The hydrogen-scandium pair (H<sub>i</sub>–Sc<sub>Hf</sub>) in HZO [Pc, #7] (polar orthorhombic phase, Hf and Zr in alternate (001) planes, charge -1, spin 1/2, about C1 symmetry, nucleus: H with 1 O at 1.00 Å, 1 Sc at 2.36 Å and 1 Hf at 2.42 Å, part of the defect, 2.6 Å from the atom with the most spin) was studied in PBEsol on HSE06 geometries (remark: this charge is never the stable one), where its A<sub>iso</sub>(¹H) equals 17.3 MHz, its axial component b of the ¹H hyperfine tensor (with A∥ = a + 2b) equals 13.6 MHz and its N↑ − N↓ in the atom's Voronoi cell equals 0.171 electrons.
The hydrogen-fluorine pair (H<sub>i</sub>–F<sub>O</sub>) in tetragonal zirconium silicate [I4<sub>1</sub>/amd, #141] (charge -1, spin 1/2, about C1 symmetry, nucleus: H with 1 Si at 1.46 Å, part of the defect, 2.7 Å from the atom with the most spin) was studied in r2SCAN on HSE06 geometries, where its A<sub>iso</sub>(¹H) equals -7.56 MHz, its axial component b of the ¹H hyperfine tensor (with A∥ = a + 2b) equals 5.61 MHz and its N↑ − N↓ in the atom's Voronoi cell equals 0.045 electrons.